Calculated properties

Task: estimate the r2SCAN result for cubic Hf$_3$N$_4$ (+3% strain along the [110] axis, no transverse cell relaxation).
Answer: static k value 47.4
In the lab, Hf3N4 (amorphous) shows a static permittivity of 30 (film, grown by atomic layer deposition).

Task: estimate the BLYP result for Cl$_6$Cs$_3$In (R-3).
Answer: static k value 7.3

Task: estimate the PBEsol result for K$_2$Se (Fdd2).
Answer: static k value 7.7

Task: estimate the PBEsol result for AlAsHNa (P6$_3$mc) (+2% strain along the [11-20] axis, no transverse cell relaxation).
Answer: static k value 11.5

Task: estimate the r2SCAN result for Al$_2$O$_4$Sr (Pnma) (same cell size and shape as CaAl$_2$O$_4$).
Answer: static k value 9.9

Task: estimate the PBEsol result for brownmillerite-type In$_2$O$_5$Sr$_2$ ((100) plane strained biaxially by +1.2%) (remark: doubtful).
Answer: static k value 14.2

Task: estimate the PBEsol result for AlBO$_4$Zn (I-4).
Answer: static k value 7.0

Task: estimate the PBEsol result for KInSe2 (P-3m1).
Answer: static k value 14.4